Computed values

crystal  symmetry  system  functional  remark  ω<sub>max</sub>(Γ) [cm⁻¹]
potassium yttrium sulfide KYS<sub>2</sub>  No. 166  -  PBEsol  without LO-TO splitting  269
Mg<sub>2</sub>ScPt<sub>3</sub> intermetallic  No. 123  -  HSE12  without LO-TO splitting  353
LaTiCu<sub>2</sub>Ga intermetallic  No. 119  -  PBEsol  without LO-TO splitting  224
magnesium cadmium zinc telluride MgCdZn<sub>2</sub>Te<sub>4</sub>  No. 38  -  PET-OMAD-S (machine-learned potential)  without LO-TO splitting  262
ZrMg2Ga  I4/mmm  on the lattice of ZrIn2Ga  PET-OMAD-S (machine-learned potential)  without LO-TO splitting  292
Zn<sub>2</sub>CdHgS<sub>3</sub>Se  No. 6  +2.4% biaxial strain in the (001) plane  PET-OMAD-S (machine-learned potential)  without LO-TO splitting  300
TiCuZnAl intermetallic  No. 216  -  HSE03+SOC  without LO-TO splitting  265
B2NP  Pmn21  -  PBEsol  without LO-TO splitting  996
CoNi3  R-3m  +2.4% biaxial strain in the (0001) plane  EAM (force field)  without LO-TO splitting  307
V5Pd  Cmmm  at 4.5 GPa  MEAM (force field)  doubtful: it relaxed to a cell whose proportions differ from the given one's by over 8%; without LO-TO splitting  302
scandium indium aluminum nitride Sc<sub>2</sub>InAl<sub>2</sub>N<sub>5</sub>  No. 12  +1% biaxial strain in the (001) plane  r2SCAN  without LO-TO splitting  731
calcium copper sulfide CaCu<sub>2</sub>S<sub>2</sub>  No. 164  -  PBEsol  without LO-TO splitting  311